Formula	Case	Functional	Remark	Result
the reaction Cu(hfac)2* → Cu(hfac)* + hfac* on Al-terminated θ-CuAl2(001) precovered with 3.8 CH3 per nm²	1.83 nm² cell, hfac: hexafluoroacetylacetonate	r²SCAN+rVV10//rev-vdW-DF2	the same calculation in rev-vdW-DF2 missed its lab check on clean surfaces' barriers; the surface itself rearranges; it may split as it lands; the saddle has no imaginary mode on a rigid slab; the search may have missed a lower arrangement of the layer	transition-state energy relative to the adsorbed reactant 0.18 eV
wz-GaN:Zn,Nb with 16.7% Zn and 8.33% Nb as percentages of all cation sites	stress-free, one quasi-random Ga36Zn8Nb4N48 cell, uniform polarization reversal through the layered hexagonal structure	r²SCAN+rVV10	-	mean anion shift relative to the cation sublattice 1.276 Å; effective charge per anion over the polarisation reversal path -2.99 e